formula  symmetry  case  functional  remark  result
ScNbMn4  R3m  (21-31) surface  r²SCAN+rVV10  -  specific surface energy 2.20 J/m^2
monoclinic Mn2Au3Si  P21/m  -  r²SCAN  -  theoretical density 11.90 g/cc; energy relative to the most stable decomposition products 70 meV/atom; E_coh 3.78 eV per atom; density of states at the Fermi level 0.29 per eV per atom
tetragonal Be(NO3)2  I-42d  -  r²SCAN+rVV10  -  E_form -0.83 eV per atom
orthorhombic Ba2Ge  Pnma  -  r²SCAN  -  E_form -0.64 eV per atom
orthorhombic TiV2O6  Pmn21  -  r²SCAN+U  the magnetic order is undecided  maximum local magnetic moment 0.83 μ_B; magnetic polarization J 0.26 T; energy by which FM order is favored over the best competing order 0.0 meV per magnetic atom
monoclinic HfTa2O7  C2/c  -  r²SCAN  -  magnetic moment 0.00 μ_B/atom
rhombohedral Sr3NiO4  R-3c  -  r²SCAN+U  -  average volume per atom 15.5 Å3/atom
Ti4Ru3Cu3  R-3m  -  r²SCAN  -  magnetic moment 0.00 μ_B/atom
rhombohedral Sr3As4O12I2  R-3  -  r²SCAN+rVV10  -  K0 48 GPa
orthorhombic Nb2C  Pnma  -  r²SCAN  -  shear elastic modulus 127 GPa; Young's modulus E 323 GPa
cubic GdIrSi  P213  -  r²SCAN  -  average volume per atom 20.4 Å3/atom
Co5Ir2Ga  Cmmm  -  r²SCAN  -  magnetic moment 1.37 μ_B/atom
monoclinic Ba2SmMgN3  Pc  -  r²SCAN  4f levels left out  calculated bandgap energy 1.86 eV
tetragonal ZnMn3Te4  P4/nmm  -  r²SCAN+rVV10  -  E_form -0.52 eV per atom
cubic Ba2AgSb  Fm-3m  -  r²SCAN+rVV10  -  theoretical density 5.95 g/cc; energy relative to the most stable decomposition products 48 meV/atom; E_coh 3.47 eV per atom
orthorhombic CuNiCoFeO4  Pbca  -  r²SCAN+U  -  theoretical density 5.99 g/cc; energy relative to the most stable decomposition products 29 meV/atom